Simulation summary

Task: estimate the TASK result for a gallium vacancy near the interface of Al2O3 with the As-terminated (001) surface of In0.5Ga0.5As (In0.5Ga0.5As side of interface 1 (upper As-terminated (001) face, against Al2O3), 5.4 Å deep, coordinated by 4 As) (remark: one site in one model; a metastable level in HSE06; the same calculation in HSE06 missed its lab check).
Answer: thermodynamic charge transition level ε(-2/-3) referenced to the In0.5Ga0.5As valence band maximum 0.45 eV